Simulation summary

Within LAK ΔSCF on r2SCAN geometries, a Ga atom (neighbours O at 1.80, 1.85, 1.87 and 1.88 Å; nearest metal Zn at 3.02 Å) in amorphous phase of In-Ga-Zn-O with 2:2:1 cation stoichiometry (quenched sample no. 7, free of defects) (remark: not checked against measurements; a learned potential made the glass) is found to have a Ga 2p core-level shift (CLS) from the mean Ga binding energy in the pristine film of -0.51 eV.

A N self-interstitial in beta-Si₃N₄ (charge +2, spin 1/2, about Cs symmetry, nucleus: Si with 4 N at 1.68 to 1.94 Å, 2.48 Å from the atom with the most spin) was studied in PBEsol on HSE06 geometries (remark: the isotropic part lacks core polarization), where its ²⁹Si Fermi contact term equals -44.8 MHz and its A_dip(²⁹Si) (A∥ = A_iso + 2A_dip) equals -7.83 MHz.

The O atom (of those within 4 Å) whose 1s level changes most at an O vacancy (charge 0) in amorphous In-Ga-Zn oxide (In:Ga:Zn = 1:4:1) was studied in HSE06 on r2SCAN geometries (remark: such values missed their lab check; a learned potential made the glass; some sites include a lasting rearrangement of the glass), where its mean abs(C_Q) of ¹⁷O over 8 sites equals 5.05 MHz, its smallest magnitude of C_Q = e²qQ/h for ¹⁷O among 8 sites equals 2.77 MHz, its ¹⁷O NMR quadrupolar coupling magnitude abs(C_Q), highest of 8 sites equals 7.29 MHz and its standard deviation (1σ) of the magnitude of the ¹⁷O quadrupolar coupling constant C_Q over 8 sites equals 1.43 MHz.

Within B3LYP-D4/C-PCM, the first transition state in the aqueous cleavage of the Hf-O bond of Hf(OH)3-OHf(OH)3 (a cluster model of HfO2) by H2O2 (keeping its O-O bond) (3 further explicit waters, etchant at 1 mol/L, a path on which the metal first binds the new group; at this point: Hf-O forms) is found to have an internuclear distance of the scissile Hf–O bond to the leaving group of 2.115 Å, an imaginary frequency magnitude of 52 cm-1, a bond-forming Hf–O distance of 3.313 Å and an attack angle relative to the bond to the leaving group of 77 deg.

the gas-phase dissociation CH2FCH=CH2 → CH2FCHCH + H (parent molecule: 3-fluoropropene) was studied in ωB97M-V//ωB97X-D3(BJ) (remark: not checked against measurements), where its ΔE_diss(0 K) equals 4.76 eV.

Within r2SCAN+rVV10//rev-vdW-DF2, RhSi [Pnma] is found to have a formation enthalpy of -0.8 eV atom⁻¹. As measured, RhSi (P213) has a formation enthalpy of -122.17 kJ/mol, or -0.63312 eV/atom.

A Hf self-interstitial in monoclinic HfO₂ [P2₁/c] (charge +3, spin 1/2, about C1 symmetry, nucleus: Hf with 7 O at 2.00 to 2.24 Å, 2.92 Å from the atom with the most spin) was studied in HSE06 (remark: hardly checked against measurements for such a metal; the orbital term is left out, and may be large; the isotropic part lacks core polarization), where its hafnium-177 hyperfine interaction tensor eigenvalue closest to zero equals -2.28 MHz, its ¹⁷⁷Hf A-tensor eigenvalue of intermediate magnitude equals -5.52 MHz and its ¹⁷⁷Hf HFC principal value A_ii (greatest in magnitude) equals -6.45 MHz.

Within CCSD(T)//ωB97X-D3(BJ), the gas-phase ion-pair formation e⁻ + 4-NCC6H4NH2 → C7H4N⁺ (SMILES N#Cc1cc[c]cc1) + NH2⁻ + e⁻ (parent molecule: 4-aminobenzonitrile) (remark: not checked against measurements) is found to have a thermochemical onset at 0 K of 12.65 eV.